* K4Au2PBi (Amm2), +2% uniaxial strain along [100]: r²SCAN (remark: doubtful) hole effective mass mh* harmonically averaged over directions 1.283 m0
* Mg3MnO4 (Cmmm): LDA+U (remark: doubtful) hole effective mass mh* harmonically averaged over directions 2.432 m0
* cubic In4SnTe4 (Pa-3, #205): DFT-LDA hole effective mass mh* harmonically averaged over directions 0.225 m0, polycrystalline shear modulus in the Voigt-Reuss-Hill approximation 5.28 GPa, aggregate Young's modulus Y (VRH) 14.77 GPa, C11 24.75 GPa, C12 24.22 GPa
* monoclinic stannic fluoride (C2/c, #15), at p = 2 GPa: mBJ (remark: doubtful) hole effective mass mh* harmonically averaged over directions 4.707 m0
* C2HCl5 (Pnma), at 2 GPa: r2SCAN+D4 hole effective mass mh* harmonically averaged over directions 2.603 m0
* LaGe2BiO6 (R-3m): DFT-LDA (remark: doubtful) hole effective mass mh* harmonically averaged over directions 2.130 m0
* orthorhombic Ga5AlP2As4 (Pmm2, #25), +5.4% shear deformation between [010] and [001]: optB88-vdW hole effective mass mh* harmonically averaged over directions 0.146 m0
* rhombohedral BaLi4Sb2 (R-3m, #166): r2SCAN+rVV10 hole effective mass mh* harmonically averaged over directions 0.352 m0